Simulation summary

formula, symmetry, case, theory, remark, substitution energy [eV]
tetragonal Cs2PtH4, P42/mnm, "copper atom occupying a platinum lattice site, 1 out of 4", DFT-PBEsol, -, 2.71
NiAs-type MgTe, P63/mmc, "phosphorus atom occupying a magnesium lattice site, 1 out of 24", DFT-PBEsol, -, 3.32
monoclinic Cu2CdSiS2Se2, C2, "thallium atom occupying a cadmium lattice site, 1 out of 4", r2SCAN+D3(BJ)-ATM, -, 1.35
CdGa2O4, Ama2, "F substituting for O (site 1 of 3), 1 in 24", DFT (LDA), doubtful: it includes the strain energy of another functional's geometry, -0.32
Fe7CoB4, Amm2, "Mn substituting for Fe (site 2 of 5), 1 in 21", DFT-PBEsol, -, -0.06
orthorhombic SrFeGa4, Pmma, "silicon atom occupying a gallium lattice site (4-fold site), 1 out of 16", DFT-PBEsol, doubtful: a label or description may not fit the structure that was computed, -0.40
monoclinic Ca3Cu2Al7, C2/m, "silver atom occupying a copper lattice site, 1 out of 6", DFT (r2SCAN), -, 0.23
triclinic Sn6CGe5, P1, "phosphorus atom occupying a germanium lattice site (site 5 of 5), 1 out of 10", DFT-PBEsol, -, 0.08